HSE06 on r²SCAN geometries gives an O atom (bonded to 1 In, 1 Ga and 1 Zn; 2.91 Å from the defect) at an O vacancy (charge +2; the missing O was bonded to 1 In, 1 Ga and 2 Zn; nearest metals Zn at 2.1 Å, Zn at 2.3 Å, In at 2.5 Å, Zn at 3.0 Å and Ga at 3.1 Å) in amorphous InGaZnO₄ cooled from the melt at 3 K/ps (remark: such values missed their lab check; a learned potential made the glass; includes a lasting rearrangement of the glass) a quadrupole coupling C_Q of ¹⁷O of 5.85 MHz.